| Crystal | Space group | Case | Theory | Remark | Result |
|---|---|---|---|---|---|
| a-HfO2, initially bare, after adding HCl at 2.5 nm⁻² | - | recoil ejection of Hf from the surface, kick along the outward normal to the Hf atom, which has 5 Hf-O and 2 Hf-Cl bonds to the surface and lies 1.56 Å below the highest atom, 1.19 nm² cell at 0 K, one trajectory after a recoil of 19.06 eV, the departing fragment being the kicked atoms with any ligands that hung on them, less any that have broken away | r2SCAN molecular dynamics | may be off, as the trajectory didn't conserve energy well; a learned potential made the glass | kinetic energy of the departing fragment along the normal (at 131.8 fs) 1.15 eV; kinetic energy of the departing fragment along the normal (at 185.8 fs) 0.75 eV; kinetic energy of the departing fragment along the normal (at 230.8 fs) 2.11 eV; kinetic energy of the departing fragment along the normal (at 263.33 fs) 1.92 eV; kinetic energy of the departing fragment along the normal (at 305.67 fs) 0.73 eV |
| wurtzite GaN | P63mc | Be on Ga's site next to Be on Ga's site, charge -1, spin 1/2, about Cs symmetry, nucleus: N with 1 Be at 1.77 Å and 2 Ga at 1.94 Å, with the most spin | HSE06 | - | net p spin on the atom (in its PAW sphere) 0.524 electrons |
| non-crystalline Ga-Zn oxide of metal composition Ga:Zn = 5:1 | - | O atom (bonded to 3 Ga at 1.83 to 1.93 Å) (the lower in coupling of 2 such), defect-free, melt-quenched sample 8 | r2SCAN with semicore states | such values missed their lab check; a learned potential made the glass | quadrupole coupling C_Q of ¹⁷O 5.44 MHz |
| NH2 adsorbed on the (211) face of iridium already covered with 1.6 cyclopentadienyl ligands per square nanometer | - | simulation cell of 1.82 nm² in the surface plane | RPBE//rev-vdW-DF2 | the same calculation in rev-vdW-DF2 missed its lab check on clean surfaces; the clean surface's cell may differ in width | change in adsorption energy from the clean surface (positive if weaker) 0.22 eV |
| homogeneous gas-phase protolytic reaction between B(CH3)3 and HBr producing BBr(CH3)2 and CH4 | - | - | transition-state theory with Eckart tunneling on r2SCAN-D4//ωB97X-D3(BJ) | the same calculation in ωB97M-V missed its lab check on rates | log10 of the rate constant in cm³ molecule⁻¹ s⁻¹ (100 °C, high-pressure limit) -20.7; log10 of the rate constant in cm³ molecule⁻¹ s⁻¹ (200 °C, high-pressure limit) -19.1; log10 of the rate constant in cm³ molecule⁻¹ s⁻¹ (300 °C, high-pressure limit) -18.1; log10 of the rate constant in cm³ molecule⁻¹ s⁻¹ (400 °C, high-pressure limit) -17.3 |
| β-Si3N4(0001) with NH2 and NH coverages of 6.0 and 6.0 nm⁻² | - | band of the Ru-C stretch of CH bonded to two C and Ru (mixed with the Ru-C stretch of C bonded to three C and Ru; one mode per cell) at the reacting site after the step N-H* + Ru(EtCp)(dmpd) → N-Ru(EtCp)* + Hdmpd (dmpd = 2,4-dimethylpentadienyl), lateral cell size 1.5 nm² | PBEsol | not checked against measurements; the product may have lower forms; less sure, as it couples to atoms that were held; rough, from few k-points | infrared intensity (per cell, summed over both in-plane directions) 2.3 km/mol |
| (2×1)-reconstructed Si(100) surface with each dimer atom capped by a single H | - | gain peak (mostly the Si-H stretch of SiH bonded to three Si; the highest in wavenumber of 3 such) in the infrared difference spectrum (after less before, reacting groups only, field normal to the surface, 20 cm-1 line width) of the step Si-H* + Ir(acac)3 → Si-Ir(acac)2* + Hacac, lateral cell size 1.2 nm² | r2SCAN+rVV10 | not checked against measurements; the product may have lower forms | infrared intensity gained (per cell, as that of one line of the same height) 7.1 km/mol |
| Li substituting for W in amorphous W39Si23N38 | - | unweighted average over sites | r2SCAN | a learned potential made the glass | Bader charge of Li 0.86 e; Bader volume of Li 3.1 Å³; magnetic moment of Li 0 μB; distance from Li to its nearest atom 2.00 Å |
| Cl-covered In0.5Ga0.5As(110) at a coverage of 11.0 Cl atoms/nm², starting from the clean surface | - | removal of one surface atom as InCl2(g), lateral cell area of 1.46 nm² | rev-vdW-DF2//r2SCAN+rVV10 | not checked against measurements; a rebuilt layer, which a real surface needn't reach; an upper bound; the alloy is an ordered stand-in | removal energy (at the easiest site found, with any ligands taken from the surface) 3.15 eV |
| the reaction CCCC(C)O* → CCCCC* + O* on Al/Cu-terminated θ-CuAl2(101) | - | - | rev-vdW-DF2 | this method missed its lab check; the surface itself rearranges | activation barrier from the adsorbed reactant 0.88 eV |
| GaAs | - | Au-on-Ga substitution, energetically preferred configuration in each charge state | HSE06 | - | change in formation energy at a hydrostatic volume change of -1.5% (charge -2, Fermi level at the valence band top) 42 meV; change in formation energy at a hydrostatic volume change of +1.5% (charge -2, Fermi level at the valence band top) -44 meV; change in formation energy at -2% biaxial strain in the (001) plane in the most favourable orientation (charge -2, Fermi level at the valence band top) -109 meV; change in formation energy at +2% biaxial strain in the (001) plane in the most favourable orientation (charge -2, Fermi level at the valence band top) -353 meV; change in formation energy at -1% strain under uniaxial stress along [110] in the most favourable orientation (charge -2, Fermi level at the valence band top) -104 meV; change in formation energy at +1% strain under uniaxial stress along [110] in the most favourable orientation (charge -2, Fermi level at the valence band top) -86 meV |
| ordered Hf0.5Zr0.5O2 | Pc | W-on-Hf substitution next to a Si-on-Hf substitution, polar orthorhombic phase, Hf and Zr in alternate (001) planes, charge +2, C1 symmetry, local vibrational mode: the highest of 3 found about its light atoms | PBEsol at r2SCAN's lattice | its lab check passed, but had no case like this | harmonic wavenumber (96-site cell, one k-point) 859 cm-1 |
| addition VOCl3(g) + BCl3(g) → V(BCl2O)Cl4(g) | - | - | CCSD(T)//ωB97X-D3(BJ) | not checked against measurements; its basis overbinds saddles with such heavy atoms, so the barrier is probably too low | transition-state enthalpy at 298 K (relative to the separated reactants, singlet path, step 1 of 2) 60.8 kJ/mol |
| thermal ALD of rhodium films on the (211) face of rhodium by successive exposures to [Rh(η5-C5H4Et)(η4-1,3-cyclohexadiene)], O3 and H2 | - | doses: 10 Pa for 2 s then 100 Pa for 10 s then 100 Pa for 10 s, with 5 s purges, chd: 1,3-cyclohexadiene | a mean-field microkinetic model on rev-vdW-DF2 (worse than guessing on published processes) | this model missed its lab check; every site acts as a step edge in the model; the precursor already loosens a ligand as it lands; the model has no sink for the precursor's carbon, so any that stays limits growth; saturation is unsure, as dense layers rebuild the surface; self-limited growth | net Rh growth per cycle (200 °C) 2.8 atoms/nm²; net Rh growth per cycle (300 °C) 1.7 atoms/nm²; net Rh growth per cycle (400 °C) 1.9 atoms/nm² |
| (101) surface of α-cristobalite SiO2 with 4.9 Q³ silanols/nm² | - | band of the antisymmetric C-H stretch of CH3 bonded to two Al (the lower in wavenumber of 2 such; one mode per cell) at the reacting site after the step O-SiMe3* + Al2Me6 → O-Al2Me5* + SiMe4 (earlier: SiMe3(NMe2) binds at O-H and loses NMe2 as HNMe2), lateral cell size 1.6 nm² | rev-vdW-DF2 | the product may have lower forms | mean length of the stretching bonds 1.104 Å |
| gaseous Pt(CO)2(NCMe) | - | name: (acetonitrile)dicarbonylplatinum | binary-encounter-Bethe (BEB) theory on Hartree-Fock orbitals with an ωB97M-V threshold | not checked against measurements | total electron-impact ionization cross section at 70 eV 16.2 Å²; total electron-impact ionization cross section at 100 eV 16.3 Å²; total electron-impact ionization cross section at 200 eV 13.7 Å²; total electron-impact ionization cross section at 500 eV 8.40 Å²; total electron-impact ionization cross section at 1000 eV 5.19 Å² |
| wurtzite AlN | P63mc | Mg on Al's site next to a vacancy of Al, net spin 3 μB at charge -1 and 2 μB at charge -2 | HSE06 | the spin is unsure; the pair isn't bound at some charges; from an extrapolated curve; such barriers missed their lab check, and real ones can be far lower | classical capture barrier from the configuration-coordinate curves (hole capture at charge -2) 1.44 eV |
| CH3 adsorbed on Al-terminated γ-TiAl(110) precovered with 15.3 Al per nm² | - | simulation cell of 1.37 nm² in the surface plane | RPBE//rev-vdW-DF2 | the same calculation in rev-vdW-DF2 missed its lab check on clean surfaces | adsorption energy (negative if bound) -2.33 eV; change in adsorption energy from the clean surface (positive if weaker) -0.76 eV |
| fluorinated anatase TiO2 (101) with 5.2 terminal F per nm² plus 5.2 bridging F per nm² | - | intact adsorbed MeOH, adsorbate coverage of 0.86 per nm² | r2SCAN on r2SCAN+rVV10 geometries | - | shift of the vacuum level by the adsorbate (relative to the adsorbate-free surface) -0.88 eV |
| amorphous multicomponent oxide with In, Ga and Zn cations in a mole ratio of 2:3:1 | - | O atom (bonded to 1 In, 1 Ga and 2 Zn; 3.95 Å from the defect) at an O vacancy with one H 2.5 Å away (charge -1; as H on metal; the missing O was bonded to 2 Ga and 1 Zn; the metals nearest to the vacant site are Ga at 1.4 Å, Zn at 1.6 Å, Ga at 2.9 Å, Ga at 3.4 Å and Zn at 3.4 Å) | HSE06 on r2SCAN geometries | such values missed their lab check; a learned potential made the glass; metals trap two of the electrons, and in HSE06 such forms are almost never as stable as charge +1 | quadrupole coupling C_Q of ¹⁷O -3.29 MHz |
| AlAs | - | H at an interstitial site, N↑ − N↓ equivalent to 0 μB at q = +1 and 1 μB at q = 0 | r2SCAN | a lower electronic state was found; one charge is never the lowest (negative U); one vibration describes it poorly; from an extrapolated curve; such values missed their lab check | Huang Rhys factor (charge 0, from the geometry of charge +1) 28 |
| Zn2SnO4 (P4122) with 6.25% of the O sites occupied by Cl (3.1×10²¹ cm⁻³) | - | periodic array of neutral dopants, site beside 3 Zn and 1 Sn, at the undoped r2SCAN lattice, no spin-orbit coupling | HSE06 on r2SCAN geometries | not checked against measurements | number of free electrons per dopant 1; computed band gap of the undoped host 3.228 eV |
| the reaction Ru(CH2CHCHCH2)(PhEt)* → Ru(PhEt)* + CH2CHCHCH2* on Ru(0001) precovered with 3.8 NH per nm² | - | 1.59 nm² cell, PhEt: ethylbenzene | optB88-vdW//rev-vdW-DF2 | the same calculation in rev-vdW-DF2 missed its lab check on clean surfaces' barriers; the barrier may be far too high, as the path may not begin at the reactant's lowest pose; DFT didn't follow the whole path | energy of the transition state relative to the gas-phase reactant -1.55 eV; energy of the transition state less that on the clean surface, both relative to the gas 1.11 eV |
| non-crystalline In-Zn oxide of metal composition In:Zn = 1:2 | - | O atom (bonded to 1 In and 3 Zn; 2.94 Å from the defect) at an O vacancy with one H 2.9 Å away (charge -1; as H on metal; the missing O was bonded to 1 In and 3 Zn; the metals nearest to the vacant site are Zn at 1.5 Å, Zn at 1.6 Å, Zn at 1.9 Å, In at 2.7 Å and In at 2.9 Å) | HSE06 on r2SCAN geometries | such values missed their lab check; a learned potential made the glass; metals trap two of the electrons, and in HSE06 such forms are almost never as stable as charge +1 | quadrupole coupling C_Q of ¹⁷O -1.14 MHz |
| La2O3(0001) (hexagonal, hydroxylated, 10.0 OH/nm²) | - | surface O atom (bonded to 2 La, and to Ta of the adsorbate; 0.1 Å above the adsorbate-free surface's top heavy atom) beside the adsorbed product of the step O-H* + Ta(NMe2)5 → O-Ta(NMe2)4* + HNMe2, adsorbate coverage of 0.83 per nm² | r2SCAN+rVV10 | one of several forms of this termination; the surface is metastable, as it has a lower form; the product may have lower forms | shortest bond length O-La 2.54 Å; longest bond length O-La 2.58 Å; bond length O-Ta (to the adsorbate) 1.89 Å |
| trigonal Ta2N | P-31m | B_i diffusion, at rest: B in a N site, N expelled, highest 3D-diffusion saddle, B with 5 Ta neighbours, host N off lattice sites | r2SCAN | - | Bader charge of B -1.22 e; Bader volume of B 11.2 Å³ |
| non-crystalline In-Ga oxide of metal composition In:Ga = 2:1 | - | O atom (bonded to 3 In; 3.08 Å from the defect) at an O vacancy with one H 4.4 Å away (charge +1; as H on metal; the missing O was bonded to 1 In and 2 Ga; the metals nearest to the vacant site are Ga at 2.1 Å, Ga at 2.5 Å, In at 2.7 Å, In at 3.1 Å and Ga at 3.2 Å) | LAK on r2SCAN geometries | such values missed their lab check; a learned potential made the glass | quadrupole coupling C_Q of ¹⁷O -2.12 MHz |
| 4H-SiC | - | C monovacancy next to a vanadium-on-Si substitution, 4H polytype, charge +2, spin 1/2, on the hexagonal site of C and the quasi-cubic site of Si, about Cs symmetry, nucleus: Si with 4 C at 1.88 to 1.91 Å, 3.31 Å from the atom with the most spin | DD-PBE0 on HSE06 geometries | - | net spin on the atom (in its Voronoi cell) 0.009 electrons |
| gaseous GaCl(hmds) | - | name: (bis(trimethylsilyl)amido)chlorogallium | ωB97M-V//ωB97X-D3(BJ) | not checked against measurements | adiabatic electron affinity 2.67 eV |
| non-crystalline Ga-Zn oxide of metal composition Ga:Zn = 1:1 | - | Ga atom (bonded to 4 O; 2.06 Å from the defect) at an O vacancy (charge 0; the missing O was bonded to 3 Ga; nearest metals Ga at 1.5 Å, Ga at 1.9 Å, Ga at 2.1 Å, Zn at 3.2 Å and Zn at 3.6 Å) | r2SCAN | such values missed their lab check; a learned potential made the glass; includes a lasting rearrangement of the glass | quadrupole coupling C_Q of ⁷¹Ga -13.8 MHz; field-gradient asymmetry η 0.10 |
| gaseous V(NEtMe)4 | - | name: tetrakis(ethylmethylamido)vanadium | binary-encounter-Bethe (BEB) theory on Hartree-Fock orbitals with an ωB97M-V threshold | not checked against measurements | total electron-impact ionization cross section at 8 eV 0.138 Å²; total electron-impact ionization cross section at 10 eV 0.810 Å²; total electron-impact ionization cross section at 12 eV 2.04 Å² |
| amorphous multicomponent oxide with In, Ga and Zn cations in a mole ratio of 5:1:6 | - | H atom (neighbours Zn at 1.71 Å (which has 3 O), Zn at 1.73 Å (3 O), Zn at 2.08 Å (4 O); nearest O at 2.72 and 2.88 Å) at an O vacancy holding one H (charge -1; as H on metal; the missing O was bonded to 4 Zn; nearest metals Zn at 1.8 Å, Zn at 1.9 Å, Zn at 2.1 Å, Zn at 2.1 Å and Ga at 3.5 Å) | HSE06 on r2SCAN geometries | such values missed their lab check, which had only other elements; a learned potential made the glass; it may ionize in a larger cell; metals trap two of the electrons, and in HSE06 such forms are almost never as stable as charge +1; the sign means little, as η is near 1 | quadrupole coupling C_Q of ²H -0.043 MHz; field-gradient asymmetry η 0.94 |